{"compound": "nitrogen trifluoride", "space_group": "P6₃mc, no. 186", "method": "HSE06+D3", "formation enthalpy [eV atom⁻¹]": -0.51}
{"compound": "BaGaSi₅", "space_group": "Pnma, no. 62", "method": "r2SCAN", "ρ_calc [g/cm3]": 3.99, "cohesive energy of the solid [eV atom⁻¹]": 4.21, "density of states at the Fermi level [per eV per atom]": 0.144}
{"compound": "ZnBeSe₂", "space_group": "I4̄2d, no. 122", "system": "temperature: 300", "method": "Boltzmann equation in r2SCAN+rVV10", "average lattice thermal conductivity at 300 K (r2SCAN+rVV10) [W/(m K)]": 18.6, "worst-direction phonon thermal conductivity k_ph at 300 K (Boltzmann transport, r2SCAN) [W/(m K)]": 18.22, "lattice thermal conductivity anisotropy ratio κ_max/κ_min at 300 K (BTE, r2SCAN)": 1.03, "r2SCAN BTE mode-averaged phonon linewidth normalized by frequency at 300 K [%]": 0.51, "coherence fraction κ_C/(κ_P + κ_C) at 300 K from r2SCAN BTE calculations [%]": 0.91}
{"compound": "CuAsSe₂", "space_group": "Pnma, no. 62", "method": "HSE06", "calculated direct gap E_g^dir [eV]": 0.93}
{"compound": "MgSn₂O₅", "space_group": "Cc, no. 9", "method": "a photodiode's simulation (drift-diffusion, with HSE06's gap and AMSET on r2SCAN's bands)", "PD bandwidth [GHz]": 16.87, "bandwidth-efficiency product [GHz]": 16.80, "photocurrent density at saturation [A/cm²]": 1795.5, "quantum efficiency under 266 nm illumination [%]": 100}
{"compound": "Al₂Ta₆O₁₁", "space_group": "P3̄m1, no. 164", "system": "temperature: 300", "method": "r2SCAN", "lattice thermal conductivity along [001] at 300 K obtained by solving the BTE with r2SCAN force constants [W/(m K)]": 17.93}
{"compound": "CoMnSe2", "space_group": "P-4m2", "method": "r2SCAN", "compression modulus [GPa]": 57}
{"compound": "YbS₂", "space_group": "Pa3̄, no. 205", "method": "r2SCAN", "magnetic moment per atom [Bohr magnetons per atom]": 0.00}